peroxide-type STH defect (q = +2) in a-InGaZnO (In/Ga/Zn = 1/3/2), charge +2, as a peroxide ion, with O bonded to Ga at 2.08 Å, In at 2.16 Å, and O bonded to Ga at 1.96 Å, Ga at 2.05 Å, Zn at 2.45 Å by DFT (r2SCAN) (remark: a learned potential made the glass; the holes would rather be in the valence band) => d_O–O 1.498 Å, ω_max of the defect (harmonic, host fixed) 830 cm⁻¹, average net Bader charge on that O -0.71 e
interstitial oxygen in amorphous indium zinc oxide (In:Zn = 5:1), charge 0, as a peroxide ion, with O bonded to In at 2.31 Å, In at 2.36 Å, In at 2.42 Å, and O bonded to Zn at 2.06 Å, In at 2.20 Å, In at 2.39 Å by DFT (r2SCAN) (remark: a learned potential made the glass) => d_O–O 1.481 Å, ω_max of the defect (harmonic, host fixed) 860 cm⁻¹, average net Bader charge on that O -0.71 e
interstitial oxygen in amorphous indium gallium oxide (In:Ga = 3:1), charge 0, as a peroxide ion, with O bonded to Ga at 2.04 Å, In at 2.14 Å, and O bonded to In at 2.16 Å, In at 2.32 Å, In at 2.40 Å by DFT (r2SCAN) (remark: a learned potential made the glass) => d_O–O 1.457 Å, ω_max of the defect (harmonic, host fixed) 937 cm⁻¹, average net Bader charge on that O -0.71 e
O interstitial in amorphous In-Ga-Zn-O (In:Ga:Zn = 3:1:1), charge 0, as a peroxide ion, with O bonded to Ga at 1.97 Å, In at 2.19 Å, and O bonded to Zn at 2.01 Å, In at 2.20 Å by DFT (r2SCAN) (remark: a learned potential made the glass) => d_O–O 1.480 Å, ω_max of the defect (harmonic, host fixed) 886 cm⁻¹, average net Bader charge on that O -0.70 e
interstitial O₂ molecule in amorphous In-Ga-Zn oxide (In:Ga:Zn = 2:1:1), charge -2, as a peroxide ion, with O bonded to In at 2.16 Å, In at 2.25 Å, and O bonded to Ga at 2.06 Å, In at 2.10 Å by DFT (r2SCAN) (remark: a learned potential made the glass) => d_O–O 1.461 Å, ω_max of the defect (harmonic, host fixed) 904 cm⁻¹, average net Bader charge on that O -0.69 e
an interstitial O2 molecule in amorphous InGaZnO4 (cooled at 3 K/ps), charge 0, as a triplet O2 molecule, with O bonded to In at 2.58 Å, and O bonded to no metal by DFT (r2SCAN) (remark: a learned potential made the glass) => d_O–O 1.214 Å, ω_max of the defect (harmonic, host fixed) 1480 cm⁻¹, average net Bader charge on that O -0.10 e
interstitial O₂ molecule in amorphous In-Ga-Zn oxide (In:Ga:Zn = 5:1:3), charge -1, as a superoxide ion, with O bonded to Zn at 2.13 Å, and O bonded to Zn at 2.02 Å by DFT (r2SCAN) (remark: a learned potential made the glass; in a larger cell the conduction band may take its electrons) => d_O–O 1.332 Å, ω_max of the defect (harmonic, host fixed) 1143 cm⁻¹, average net Bader charge on that O -0.42 e
interstitial O₂ molecule in amorphous In-Ga-Zn oxide (In:Ga:Zn = 2:3:1), charge -2, as a peroxide ion, with O bonded to Ga at 1.96 Å, In at 2.22 Å, and O bonded to Ga at 1.98 Å, Ga at 2.03 Å by DFT (r2SCAN) (remark: a learned potential made the glass) => d_O–O 1.471 Å, ω_max of the defect (harmonic, host fixed) 886 cm⁻¹, average net Bader charge on that O -0.71 e
O interstitial in amorphous In-Ga-Zn-O (In:Ga:Zn = 1:2:1), charge 0, as a peroxide ion, with O bonded to In at 2.11 Å, Zn at 2.11 Å, and O bonded to Ga at 1.85 Å, In at 2.32 Å by DFT (r2SCAN) (remark: a learned potential made the glass) => d_O–O 1.462 Å, ω_max of the defect (harmonic, host fixed) 922 cm⁻¹, average net Bader charge on that O -0.70 e
self-trapped holes (peroxide, charge state +2) in amorphous In-Ga-O (In:Ga = 1:2), charge +2, as a peroxide ion, with O bonded to Ga at 1.91 Å, In at 2.36 Å, and O bonded to Ga at 1.91 Å, Ga at 2.11 Å by DFT (r2SCAN) (remark: a learned potential made the glass) => d_O–O 1.463 Å, ω_max of the defect (harmonic, host fixed) 913 cm⁻¹, average net Bader charge on that O -0.70 e
interstitial O in amorphous In-Ga-Zn oxide (In:Ga:Zn = 3:2:1), charge 0, as a peroxide ion, with O bonded to In at 2.11 Å, In at 2.34 Å, In at 2.56 Å, and O bonded to In at 2.17 Å, In at 2.26 Å, In at 2.31 Å by DFT (r2SCAN) (remark: a learned potential made the glass) => d_O–O 1.471 Å, ω_max of the defect (harmonic, host fixed) 914 cm⁻¹, average net Bader charge on that O -0.72 e
self-trapped holes (peroxide, charge state +2) in amorphous In-Ga-O (In:Ga = 1:1), charge +2, as a peroxide ion, with O bonded to Ga at 2.07 Å, In at 2.19 Å, and O bonded to Ga at 1.96 Å, Ga at 2.11 Å by DFT (r2SCAN) (remark: a learned potential made the glass) => d_O–O 1.495 Å, ω_max of the defect (harmonic, host fixed) 833 cm⁻¹, average net Bader charge on that O -0.71 e